Computed values

compound	theory	energy of the triplet relative to the singlet [kJ/mol]
gaseous Rh(NH2)2Cl	PW6B95-D3(BJ)//ωB97X-D3(BJ)	39.9
gaseous RhCl3(CO)2	r2SCAN-D4//ωB97X-D3(BJ)	43.6
gaseous Mo(OC6H5)(N(CH3)2)3	ωB97M-V//ωB97X-D3(BJ)	25.0
gaseous Ru(NH2)Cl3	PBE0-D3(BJ)//ωB97X-D3(BJ)	16.9
gaseous Co(SiCl3)(CO)3	PBE0-D3(BJ)//ωB97X-D3(BJ)	21.2
gaseous WH2(CH3C(O)O)Cp	r2SCAN-D4//ωB97X-D3(BJ)	19.4
gaseous Ru(SiCl3)Cl3	ωB97M-V//ωB97X-D3(BJ)	5.8